{"formula": "K8PuO6", "sg": "R-3", "xc": "r²SCAN+rVV10", "E_exf [meV/Å^2]": 28.4, "per-atom exfoliation energy [meV per atom]": 69, "work function W of the 2D sheet [eV]": 2.53, "single-layer total magnetization [μB per formula unit]": 4}